Computed values

* CrS₆F₂ (space group C2/m, no. 12): r²SCAN+rVV10 shifted to the HSE06 gap index of refraction at 589 nm almost perpendicular to the ab-plane 2.13, nb(589 nm) 2.46, n (λ = 589 nm, E at 3° to a) 2.89
* BaSm₂ZnO₅ (space group Pnma, no. 62): r²SCAN shifted to the HSE06 gap n (E ∥ a, λ = 589 nm) 2.06, nb(589 nm) 2.04, index of refraction for c-polarized light (589 nm) 2.03
* Ba₅Mo₂N₇ (space group P-1, no. 2): r²SCAN shifted to the HSE06 gap refractive index at 589 nm for light polarized at 42° to b 2.49, 589 nm refractive index for polarization 23° off the c-axis 2.67, n (λ = 589 nm, E at 44° to a) 2.82
* Mn₈O₂₁ (space group P-1, no. 2): r²SCAN+U shifted to the HSE06 gap n (λ = 589 nm, E at 44° to a) 1.76, refractive index at 589 nm for light polarized at 11° to b 2.71, n (λ = 589 nm, E at 47° to a) 2.98